ordered In$_{0.5}$Ga$_{0.5}$S [P$\bar{3}$m1, trigonal], +1.5% biaxial strain in (0001), no Poisson relaxation by PBE+D3(BJ) (remark: doubtful) -> static dielectric constant 10
LuLaO$_3$ [P3m1, trigonal], +2% biaxial strain in (0001), no Poisson relaxation by DFT-PBEsol -> static dielectric constant 25 [experiment: unstrained LuLaO3 (perovskite, Pnma): static permittivity 22 (single crystal)]
Cs$_2$SeBr$_6$ [Fm$\bar{3}$m, cubic], +1% biaxial strain in (001), no Poisson relaxation by DFT-PBEsol -> static dielectric constant 8
cubic BaCl$_2$ by DFT (LDA) -> static dielectric constant 7 [experiment: BaCl2 (Pnma): static permittivity 9.81 (298 K)]
ferroelectric orthorhombic HfO$_2$, +0.8% [010] uniaxial strain by DFT-PBEsol -> static dielectric constant 22 [experiment: HfO2 (orthorhombic ferroelectric, Pca21): static permittivity 30 (approximate value, polycrystalline film)]
Sr$_2$NBr [R$\bar{3}$m, rhombohedral] by DFT-PBE -> static dielectric constant 16
CaIn2Te4 [I-4] by DFT-PBEsol -> static dielectric constant 16
HfSr$_2$GeO$_6$ [Fm$\bar{3}$m, cubic] by DFT-PBEsol -> static dielectric constant 28
GaScYN$_3$ [P3m1, trigonal], -3% biaxial strain in (0001), no Poisson relaxation by DFT-PBE -> static dielectric constant 44
TiNF [F$\bar{4}$3m, cubic] by DFT-PBEsol -> static dielectric constant 126
AgNaO [I4/mmm, tetragonal], -2% [001] uniaxial strain by DFT-PBE -> static dielectric constant 7
Mg4S2SeTe [P3m1], -4.5% biaxial strain in the (0001) plane, other dimensions held by DFT-PBE (remark: doubtful) -> static dielectric constant 7